Simulation summary

Task: estimate the DFT-PBEsol result for orthorhombic RuB2(1 0 0) (4.3-Å-thick slab).
Answer: vacuum work function 5.0 eV

Task: estimate the SevenNet-0 (machine-learned potential) result for CoNi2 (P-3m1).
Answer: mean atomic volume 11 A^3/atom

Task: estimate the DFT-PBE result for zinc-blende SiGe (#216).
Answer: crystal density 3.783 g/cc, average nearest-neighbor distance ⟨d_NN⟩ 2.430 Å, average nearest-neighbor distance around Si (CN = 4) 2.430 Å and average nearest-neighbor distance around Ge (CN = 4) 2.430 Å

Task: estimate the DFT-PBEsol result for the (11-20) surface of SrMn2P2 (P-3m1) (7.5 Å film).
Answer: average nearest-neighbor distance ⟨d_NN⟩ 2.380 Å, distance between the top and bottom atomic planes of the slab 6.048 Å and minimum distance between any two atoms 2.233 Å

Q: What does DFT-PBE give for tetragonal Cs2LiAgCl4 (#99)?
A: The hole effective mass (harmonic mean over directions) is 1.768 m_e and the largest normal-mode wavenumber at the simulation cell's Brillouin-zone center is 355.4 cm-1.

Task: estimate the PW91 result for a neutral H interstitial defect (H_i) in monoclinic GeSi2 (#12) (cell size N_atoms = 36).
Answer: theoretical max. energy gap near E_F 0.296 eV and theoretical energy of the lowest unoccupied state relative to the highest occupied state 0.000 eV

Q: What does PET-OMAD-S (machine-learned potential) give for a neutral Cu vacancy in Cu2Al3 (Immm) (35-atom cell, Al-rich)?
A: The E_form is 0.5 eV.

Task: estimate the DFT-PBE result for cubic SnGe (#216).
Answer: mean density of states in a window of roughly ±0.4 eV centred on E_F 0.063 states/eV per atom